{"formula": "alpha-NbO2", "sg": "I41/a", "case": "interstitial Na", "xc": "r2SCAN", "net atomic charge of Na from Bader analysis, defect charge state +1 [e]": 0.83}
{"formula": "tetragonal ordered Mg0.5Zn0.5Se", "sg": "P-4m2, tetragonal", "case": "Na atom occupying a Mg lattice site, atomically ordered alloy", "xc": "r2SCAN+rVV10", "net atomic charge of Na from Bader analysis, defect charge state +1 [e]": 0.83, "net atomic charge of Na from Bader analysis, defect charge state -1 [e]": 0.82}
{"formula": "cubic ordered Mg0.25Zn0.75Se", "sg": "P-43m, cubic", "case": "Na atom occupying a Zn lattice site, atomically ordered alloy", "xc": "r2SCAN", "net atomic charge of Na from Bader analysis, defect charge state -1 [e]": 0.82}